Crystal & Space group & Case & Method & Remark & Result \\
\hline
Nb4W5Mo & P4/mmm & Ta substituting for Nb (site 1 of 2), 6.25% Ta & r²SCAN & - & near-Fermi-level density of states (DOS, window half-width ≈ 0.4 eV) 0.556 states/eV per atom \\
hexagonal MoSi₂C₃ & P6₃mc, no. 186 & neutral Cuᵢ, 48-atom cell & r²SCAN & - & near-Fermi-level density of states (DOS, window half-width ≈ 0.4 eV) 0.322 states/eV per atom \\
tetragonal SrZnSb₂(100) & I4/mmm, no. 139 & 4.4 Å film & HISS & - & calculated bandgap energy 1.00 eV \\
Ti6FeIn2 & P-62m & neutral Ti vacancy (13-fold site), 27-atom cell & r²SCAN & - & near-Fermi-level density of states (DOS, window half-width ≈ 0.4 eV) 1.050 states/eV per atom \\
orthorhombic Ta₅Si₃ & Fmmm, no. 69 & Sn_Si (site 1 of 3), 1 in 12 & r²SCAN & - & substitution energy 1.68 eV \\
tetragonal VWIr₂ & P4/mmm, no. 123 & - & GGA-PBEsol & - & near-Fermi-level density of states (DOS, window half-width ≈ 0.4 eV) 0.797 states/eV per atom \\
Zn2SnSe4 & I-42m & Sb substituting for Sn, 1 in 5 & LDA & - & calculated maximum gap around the Fermi energy 0.417 eV; calculated electronic gap between occupied and empty levels 0.000 eV \\
rhombohedral ordered Ga₀.₈Al₀.₂P₀.₂Sb₀.₈(112̄0) & R3m, no. 160 & 8.5 Å film & GGA-PBEsol & - & IP 4.74 eV \\
tetragonal Mg₃TiCo₄ & P4/mmm, no. 123 & - & r²SCAN & - & V/N 13.0 A^3/atom \\
tetragonal La₄Ag₃Zn & P4/mmm, no. 123 & Au_Zn, 1 in 4 & r²SCAN+SOC & doubtful: it includes the strain energy of another functional's geometry & substitution energy -1.01 eV \\
monoclinic MoReS₄ & Cm, no. 8 & two-dimensional structure, 1 layer & HSE03 & - & IP 5.11 eV \\
NaScS2 & R-3m & (11-20) surface, 5.6 Å film & LDA & - & CBM depth below vacuum 3.72 eV \\
orthorhombic Ta₁₃Mo₃ & Amm2, no. 38 & neutral v_Ta (site 5 of 7), 32-atom cell, Ta-rich & r²SCAN & - & E_form 3.67 eV \\
monoclinic TaSn₂PtSe₈ & Pm, no. 6 & - & rVV10 & - & near-Fermi-level density of states (DOS, window half-width ≈ 0.4 eV) 0.296 states/eV per atom \\
hexagonal CaCo₂In₉ & P6/mmm, no. 191 & - & r²SCAN+rVV10 & - & near-Fermi-level density of states (DOS, window half-width ≈ 0.4 eV) 0.302 states/eV per atom \\
BaCu2In & R-3m & Cd substituting for In, 1 in 8 & HSE06 & - & substitution energy 0.45 eV \\
orthorhombic TiMo₃Te₈ & Pmm2, no. 25 & I_Te (site 3 of 4), 1 in 16 & rVV10 & - & substitution energy -0.75 eV \\
HfSeH2 & R-3m & sheet, 1 layer & rVV10 & - & formation energy per atom -0.68 eV/atom \\
orthorhombic Zr₃MoV₂Si₃ & Amm2, no. 38 & - & GGA-PBEsol & - & near-Fermi-level density of states (DOS, window half-width ≈ 0.4 eV) 0.847 states/eV per atom; electron spin polarization in an energy window around E_F 19.67 %; largest local spin magnetic moment μ_spin 0.976 μB \\
trigonal LaYCu₂O₄(112̄0) & P3̄m1, no. 164 & 9.2 Å film & HSE06 & - & calculated bandgap energy 3.39 eV \\
Ca2Ni4InSb3 & C222 & La substituting for Ca, 1 in 6 & GGA-PBEsol & - & near-Fermi-level density of states (DOS, window half-width ≈ 0.4 eV) 0.556 states/eV per atom \\
orthorhombic Mo₂Si₃C₅ & Imm2, no. 44 & - & GGA-PBEsol & - & near-Fermi-level density of states (DOS, window half-width ≈ 0.2 eV) 0.454 states/eV per atom \\
tetragonal Sr₂PbSnO & P4/mmm, no. 123 & - & r²SCAN & - & Voigt–Reuss–Hill shear modulus 28.61 GPa; Young's modulus (Voigt–Reuss–Hill average) 72.39 GPa; Poisson's ratio from the Hill-averaged bulk and shear moduli 0.265; longitudinal sound velocity v_l (polycrystalline) 3.714 km/s; polycrystalline shear wave velocity 2.099 km/s; Debye temperature from elastic wave velocities 233.3 K \\
monoclinic ordered AgCu₂AsSe₁.₅S₂.₅ & Cm, no. 8 & - & MACE-MPA-0 (machine-learned potential) & - & polycrystalline shear wave velocity 1.818 km/s; Debye temperature from elastic wave velocities 220.2 K \\